Simulation summary

DFT-PBEsol run on MgTaNi2 (110) (P4/mmm), 4.3 Å film finished: surface energy per unit area = 1.7 J m-2
PBEsol+SOC run on GdPtSi (110) (I4_1md), 4.3 Å film finished: surface energy per unit area = 1.8 J m-2
DFT-HSE06 run on Ta3WMo2 (P4/mmm), (110) surface, 6.8 Å film (remark: doubtful: it includes the strain energy of another functional's geometry) finished: surface energy per unit area = 3.2 J m-2
PET-OMAD-S (machine-learned potential) run on LaGa3Al (100) (I4mm), 11.2 Å film finished: surface energy per unit area = 0.5 J m-2
DFT-r2SCAN run on AuAg4 (110) (I4/mmm), 4.1 Å film finished: surface energy per unit area = 1.1 J m-2
PET-OMAD-S+D3(BJ) (machine-learned potential) run on Cs2AuBr7 (I4/mmm), (100) surface, 8.0 Å film finished: surface energy per unit area = 0.2 J m-2
DFT (LDA) run on IrNi (001) (I4_1/amd), 5.6 Å film (remark: doubtful: it includes the strain energy of another functional's geometry) finished: surface energy per unit area = 3.9 J m-2
HSE12 run on rubidium calcium chloride (RbCaCl3) (P4/mbm), (100) slab, 3.7 Å film (remark: doubtful: it includes the strain energy of another functional's geometry) finished: surface energy per unit area = 0.3 J m-2
DFT-r2SCAN run on Fe2Ni3Cu (101) (P4/mmm), 12.1 Å film finished: surface energy per unit area = 2.4 J m-2
PET-MAD-S 1.6 (machine-learned potential) run on Ca2BN2F (Pnma), (001) surface, 5.0 Å film finished: surface energy per unit area = 1.3 J m-2
MACE-MPA-0 (machine-learned potential) run on Cu2Ge3O8 (100) (C2/m), 4.8 Å film (remark: not the ground state) finished: surface energy per unit area = 0.4 J m-2
SOGGA run on Sr2Ga2Al (010) (C2/m), 6.9 Å film (remark: doubtful: it includes the strain energy of another functional's geometry) finished: surface energy per unit area = 0.9 J m-2
DFT-r2SCAN run on Mo3IrPt2 (100) (P2/m), 9.7 Å film finished: surface energy per unit area = 2.5 J m-2
DFT-PBEsol run on SrSnS2 (010) (P2_1/m), 10.4 Å film finished: surface energy per unit area = 0.7 J m-2
BEEF-vdW run on Nb2Ru3Al (110) (P4/mmm), 8.7 Å film (remark: doubtful: it includes the strain energy of another functional's geometry) finished: surface energy per unit area = 2.1 J m-2
DFT-r2SCAN run on Al2GeO5 (001) (Cmcm), 9.4 Å film finished: surface energy per unit area = 1.5 J m-2
PET-OMat-S (machine-learned potential) run on SrZnBiSb (100) (I4/mmm), 9.0 Å film finished: surface energy per unit area = 0.4 J m-2
DFT-r2SCAN run on SmNi2Ge2 (100) (I4/mmm), 4.1 Å film (remark: doubtful: it includes the strain energy of another functional's geometry) finished: surface energy per unit area = 1.3 J m-2
DFT-HSE06 run on YCo2In (001) (Pmma), 7.1 Å film (remark: doubtful: it includes the strain energy of another functional's geometry) finished: surface energy per unit area = 0.9 J m-2
HISS run on Ti8AlSb2 (001) (C2/m), 12.7 Å film (remark: doubtful: it includes the strain energy of another functional's geometry) finished: surface energy per unit area = 1.5 J m-2
PET-MAD-S 1.6 (machine-learned potential) run on TaNb4 (001) (I4/m), 9.8 Å film finished: surface energy per unit area = 2.6 J m-2
DFT (LDA) run on AuCu4 (110) (I4/m), 8.3 Å film (remark: doubtful: it includes the strain energy of another functional's geometry) finished: surface energy per unit area = 2.3 J m-2; vs measured: Cu0.8Au0.2 (alloy): mean surface energy = 1.16 J/m² (1123 K)
DFT-PBEsol run on FeCoPtNi (R3m), (11-20) surface, 3.9 Å film finished: surface energy per unit area = 2.4 J m-2
DFT-r2SCAN run on In3SnBi (110) (C2/m), 8.3 Å film (remark: doubtful: it includes the strain energy of another functional's geometry) finished: surface energy per unit area = 0.3 J m-2
mBEEF run on Sc2Au2Zn3 (100) (C2/m), 13.2 Å film (remark: doubtful: it includes the strain energy of another functional's geometry) finished: surface energy per unit area = 1.4 J m-2
HSEsol run on Ti2Ni (I4/mcm), (100) surface, 11.9 Å film (remark: doubtful: it includes the strain energy of another functional's geometry) finished: surface energy per unit area = 2.4 J m-2
vdW-DF3-opt2 run on Zr2TiNbN4 (110) (P4mm), 11.1 Å film (remark: doubtful: it includes the strain energy of another functional's geometry) finished: surface energy per unit area = 1.6 J m-2
CHGNet 0.3.0 (machine-learned potential) run on CaNiO3 (100) (I4/mcm), 5.0 Å film finished: surface energy per unit area = 0.6 J m-2
DFT-PBEsol run on SrSn4 (Cmcm), (110) surface, 13.7 Å film finished: surface energy per unit area = 0.6 J m-2
HISS run on Sc5Ag4Zn (110) (P4/mmm), 9.5 Å film (remark: doubtful: it includes the strain energy of another functional's geometry) finished: surface energy per unit area = 1.3 J m-2
DFT-HSE06 run on Mn2Ge (10-10) (P6_3/mmc), 7.1 Å film (remark: doubtful: it includes the strain energy of another functional's geometry) finished: surface energy per unit area = 0.7 J m-2
DFT-HSE06 run on YbRu2Si2 (I4/mmm), (100) surface, 6.2 Å film (remark: doubtful: it includes the strain energy of another functional's geometry) finished: surface energy per unit area = 2.2 J m-2